{"formula": "LaTaSiO6", "sg": "C2/c", "xc": "DFT-PBE", "density [g/cm³]": 5.97, "energy above competing phases [meV/atom]": 24, "cohesive energy [eV/atom]": 7.02}
{"formula": "HfWC2", "sg": "P6_3/mmc, No. 194", "xc": "DFT (r2SCAN)", "density [g/cm³]": 14.35, "cohesive energy [eV/atom]": 8.00, "states at Fermi level [per eV per atom]": 0.025}
{"formula": "Ca5Co3O8", "sg": "F222, No. 22", "xc": "r2SCAN+U", "density [g/cm³]": 4.32, "energy above competing phases [meV/atom]": 57}
{"formula": "beta-magnesium chloride", "sg": "P-3m1, No. 164", "measured": "MgCl2 (rhombohedral, R-3m): density 2.32 g/cm³", "xc": "vdW-DF3-opt2", "density [g/cm³]": 2.40, "energy above competing phases [meV/atom]": -983}
{"formula": "ScBr2Cl", "sg": "C2/m, No. 12", "xc": "r2SCAN+rVV10", "density [g/cm³]": 3.43, "energy above competing phases [meV/atom]": 6, "cohesive energy [eV/atom]": 4.26}
{"formula": "lithium tetrahydroberyllate", "sg": "P2_1/c, No. 14", "xc": "DFT (r2SCAN)", "density [g/cm³]": 0.69, "energy above competing phases [meV/atom]": 12, "cohesive energy [eV/atom]": 2.67}
{"formula": "KPbIO6", "sg": "P312, No. 149", "xc": "DFT (r2SCAN)", "density [g/cm³]": 5.15, "energy above competing phases [meV/atom]": 26, "cohesive energy [eV/atom]": 3.29}
{"formula": "CsNi2Te2", "sg": "I4/mmm, No. 139", "xc": "DFT (r2SCAN)", "density [g/cm³]": 6.30, "energy above competing phases [meV/atom]": 39, "cohesive energy [eV/atom]": 3.38, "states at Fermi level [per eV per atom]": 0.36}
{"formula": "MnCuP", "sg": "P-62m", "xc": "DFT (r2SCAN)", "density [g/cm³]": 6.12, "states at Fermi level [per eV per atom]": 0.19}
{"formula": "Y3Mn3Ga2Si", "sg": "P-62m, No. 189", "xc": "DFT (r2SCAN)", "density [g/cm³]": 5.49, "energy above competing phases [meV/atom]": 26, "cohesive energy [eV/atom]": 4.14, "states at Fermi level [per eV per atom]": 0.46}
{"formula": "CoNi5", "sg": "R32, No. 155", "xc": "DFT (r2SCAN)", "density [g/cm³]": 9.26, "energy above competing phases [meV/atom]": 36, "cohesive energy [eV/atom]": 4.64, "states at Fermi level [per eV per atom]": 1.21}
{"formula": "KAlTe2", "sg": "P2_1/c, No. 14", "xc": "r2SCAN+rVV10", "density [g/cm³]": 3.98, "cohesive energy [eV/atom]": 3.35}
{"formula": "zirconium vanadate", "sg": "P6_3/mmc, No. 194", "measured": "ZrV2O7 (cubic, Pa-3): density 3.0223 g/cm³ (ceramic, 300 K, XRD Rietveld refinement)", "xc": "DFT (r2SCAN)", "density [g/cm³]": 2.55, "energy above competing phases [meV/atom]": -41, "cohesive energy [eV/atom]": 6.38}
{"formula": "Lu3GeO5N", "sg": "Cmc2_1, No. 36", "xc": "DFT-PBE", "density [g/cm³]": 8.84, "energy above competing phases [meV/atom]": 82, "cohesive energy [eV/atom]": 6.41}
{"formula": "Na2AgBi", "sg": "F-43m, No. 216", "case": "NSP calculation", "xc": "DFT (r2SCAN)", "density [g/cm³]": 6.38, "cohesive energy [eV/atom]": 2.14, "states at Fermi level [per eV per atom]": 0.008}
{"formula": "La2ThC2", "sg": "P-3m1, No. 164", "xc": "r2SCAN+rVV10", "density [g/cm³]": 7.22, "energy above competing phases [meV/atom]": -18, "cohesive energy [eV/atom]": 6.37, "states at Fermi level [per eV per atom]": 0.55}